DFT results

Crystal, Case, Theory, Remark, "Core-level C 1s binding energy (from the vacuum level of the adsorbate-free surface, calibrated to one measured line) [eV]"
α-cristobalite SiO2(101) with 4.9 single silanols per nm², "C atom (in C6H19GaN3; bonded to 3 H and N; C-N 1.44 Å; one of 4 alike) of reacted Ga(NMe2)3 (turned into C6H19GaN3 (with H from the slab, on O)), coverage 0.61 per nm²", HSE06 ΔSCF on r2SCAN+rVV10 geometries, "its lab check passed, but had no case like this; other products may be lower", 291.37